Computed values

compound, symmetry, system, functional, result
tetragonal NiPt₆W, "P4/mmm, tetragonal", -, PBEsol+DMFT, maximum PM-phase persistent d-shell moment 0.753 Bohr magnetons; maximum instantaneous local moment of a d shell 1.047 Bohr magnetons
cubic Co₄TaZr, "F4̄3m, cubic", "substitutional Al on the Co site, 1 in 16", PBEsol+DMFT, maximum PM-phase persistent d-shell moment 0.279 Bohr magnetons; maximum instantaneous local moment of a d shell 1.497 Bohr magnetons
hexagonal Mn₅Si, "P6̄2m, hexagonal", "(101̄0)-oriented surface, 7.3 Å film", PBEsol+DMFT, maximum PM-phase persistent d-shell moment 3.037 Bohr magnetons; maximum instantaneous local moment of a d shell 3.319 Bohr magnetons
orthorhombic VMo₂WTe₈, "Pmm2, orthorhombic", "substitutional I on the Te site (site 3 of 4), 1 in 16", PBEsol+DMFT, maximum PM-phase persistent d-shell moment 0.656 Bohr magnetons; maximum instantaneous local moment of a d shell 2.063 Bohr magnetons
cubic Al₈Co₇Ti, "Fd3̄m, cubic", far pair, PBEsol+DMFT, maximum PM-phase persistent d-shell moment 0.837 Bohr magnetons; maximum instantaneous local moment of a d shell 1.805 Bohr magnetons
tetragonal TiCrCN, "P4mm, tetragonal", -, PBEsol+DMFT, maximum PM-phase persistent d-shell moment 2.288 Bohr magnetons; maximum instantaneous local moment of a d shell 2.719 Bohr magnetons
hexagonal CrV₂B₆, "P6/mmm, hexagonal", -, PBEsol+DMFT, maximum PM-phase persistent d-shell moment 0.821 Bohr magnetons; maximum instantaneous local moment of a d shell 2.055 Bohr magnetons
tetragonal Co₂MgB₂, "I4/mmm, tetragonal", "(100)-oriented surface, 3.4 Å film", PBEsol+DMFT, maximum PM-phase persistent d-shell moment 0.267 Bohr magnetons; maximum instantaneous local moment of a d shell 1.404 Bohr magnetons; quasiparticle mass enhancement 1.454
tetragonal GaNb₂, "I4/mmm, tetragonal", -, PBEsol+DMFT, maximum PM-phase persistent d-shell moment 0.161 Bohr magnetons; maximum instantaneous local moment of a d shell 1.740 Bohr magnetons; quasiparticle mass enhancement 1.118
ZrTi3Zn8, P3m1, "neutral Zn vacancy (site 1 of 4), 36-atom cell", PBEsol+DMFT, maximum PM-phase persistent d-shell moment 1.034 Bohr magnetons; maximum instantaneous local moment of a d shell 1.943 Bohr magnetons
tetragonal Al₂NiB₂, "P4/mbm, tetragonal", -, PBEsol+DMFT, maximum PM-phase persistent d-shell moment 0.049 Bohr magnetons; maximum instantaneous local moment of a d shell 1.018 Bohr magnetons; quasiparticle mass enhancement 1.076
kagome metal potassium vanadium antimonide, -, -, PBEsol+DMFT, maximum PM-phase persistent d-shell moment 0.340 Bohr magnetons; maximum instantaneous local moment of a d shell 1.909 Bohr magnetons